DFT results

Calculations on CaMgSe2 [Amm2] with BLYP (remark: doubtful: it includes the strain energy of another functional's geometry) yield a ΔH$_f$ of -1.8 eV per atom.
With HSE06, we obtain for bismuth incorporated on the lead sublattice (BiPb) in PbS (lead sulphide) [No. 194] (1/18 substitution) (remark: doubtful: it includes the strain energy of another functional's geometry) an energy of substitution of 1.1 eV.
With PBEsol, we obtain for Ag$_2$SbS$_3$ (100) [No. 44] (9.2 Å slab) a calculated electronic band gap of 0.7 eV.
With TASK, we obtain for the (11-20) surface plane of tantalum aluminum nitride TaAlN$_2$ [No. 156] (7.8 Å slab) a mean density of states in a window of roughly ±0.2 eV centred on E$_F$ of 0.312 states/eV per atom.
With PBEsol, we obtain for lead incorporated on the gallium sublattice (PbGa) (5-fold site) in La$_2$Pt$_4$NiGa$_3$ intermetallic [No. 21] (1/9 substitution) a mean density of states in a window of roughly ±0.4 eV centred on E$_F$ of 0.595 states/eV per atom.
With vdW-DF3-opt1, we obtain for selenium incorporated on the tellurium sublattice (SeTe) (5-fold site) in tantalum cobalt telluride TaCoTe$_2$ [No. 14] (1/16 substitution) a mean density of states in a window of roughly ±0.4 eV centred on E$_F$ of 0.705 states/eV per atom.
Calculations on the (110) surface of Mg3Ir2Ag [P4/mmm] (6.7 Å film) with HSE06 (remark: doubtful: it includes the strain energy of another functional's geometry) yield a surface energy γ of 1.6 J/m².
Calculations on Na$_2$CdSiSeS$_3$ [No. 8] with PBEsol yield a m$_e$* of 0.26 mₑ.